| Compound | Space group | System | Method | Remark | Result |
|---|---|---|---|---|---|
| hydrogenated amorphous silicon carbonitride (a-SiCN:H, 39 at.% H, Si₃₆N₂₂C₂₈H₅₄ cell) | - | reaction Si-H + H2O → Si-OH + H2 of one molecule with one Si-H bond, at one 1.48 Å bond picked for a low product, with the attacked Si bonded to 2 H, 1 N and 1 C, and the leaving H to 1 Si | PBE0-D3(BJ) on r2SCAN+rVV10 geometries | the same calculation in r2SCAN+rVV10 missed its lab check on reaction energies; the glass is a bond-switching model | ΔE_rxn (vs. free molecule + empty glass, by-product removed to the gas phase, negative = favourable) -1.13 eV |
| a 5-atom Ir cluster on graphene | - | unreacted with the surface | PBEsol | the same calculation in r2SCAN+rVV10 missed its lab check; the flat form isn't level | energy of the heaped or upright form less the flat-lying form -1.13 eV |
| interstitial F solute at the asymmetric 52.2° Σ75 (3 4̄ 0)/(2 1̄1 10) boundary in fcc Cu | - | site ranked 3 of 62 from the most stable by a learned potential, 1.04 solute atoms per nm² | r2SCAN + Landauer transport | this method missed its lab check on pure metals' clean boundaries; may depend on the cell's size | ΔRA relative to the clean boundary 0.077 fΩ m²; RA 0.272 fΩ m²; 1 − T̄ (T̄ = mean electron transmission probability) 24.1 %; area-normalized Landauer conductance 0.8861 ×10¹⁵ S/m² |
| NO on amorphous Si₃N₄ bearing NH₂ and NH at 4.3 and 4.3 per nm², respectively | - | coverage 0.86 per nm², intact | r2SCAN+rVV10 | not checked against measurements; one small patch, and a learned potential made the glass; the surface is metastable, as it has a lower form | binding energy to the surface (negative if bound) -0.34 eV |
| silicon | Fd3̄m, no. 227 | knocked-on silicon atom, bonded to 4 Si, 144-atom cell at 0 K, kicked along [-1 0.03 0.54], 40° from pointing at a bonded neighbour, on a line that passes 1.1 Å from the Si atom 3.7 Å ahead, one trajectory after a recoil of 24.8 eV | r2SCAN molecular dynamics | - | recoil atom kinetic energy after 36.75 fs 0.71 eV; recoil atom kinetic energy after 55.16 fs 0.15 eV; recoil atom kinetic energy after 83.64 fs 0.04 eV |
| splitting of the cyclic adsorbate CH₂CH₂CHCHCH into adsorbed CpH and one hydrogen adatom on the aluminum-terminated (110) facet of Al₃Ta | - | - | harmonic transition-state theory on optB88-vdW//rev-vdW-DF2 | the same calculation in rev-vdW-DF2 missed its lab check on barriers | log10 k_fwd (s⁻¹) at 200 °C 1.1; log10 k_fwd (s⁻¹) at 300 °C 3.2; log10 k_fwd (s⁻¹) at 400 °C 4.8; log10(k_rev/s⁻¹) at 300 °C, per site at unit coverages 8.9 |
| La-doped wurtzite GaN with La on 33.3% of cation sites | - | (0001) film at -1% biaxial strain, one quasi-random Ga32La16N48 cell | r2SCAN+rVV10 | not checked against measurements | lattice parameter a 3.397 Å; lattice constant c 5.572 Å |
| isolated neutral Ga–Ga atom pair | - | lowest electronic state found, relative to the separate atoms | scalar-relativistic CCSD(T) | not checked against measurements | energy relative to the separated atoms at R = 1.3 Å 25.08 eV; energy relative to the separated atoms at R = 1.4 Å 16.00 eV; energy relative to the separated atoms at R = 1.5 Å 10.07 eV; energy relative to the separated atoms at R = 1.6 Å 6.125 eV; energy relative to the separated atoms at R = 1.8 Å 1.702 eV; energy relative to the separated atoms at R = 2 Å -0.249 eV |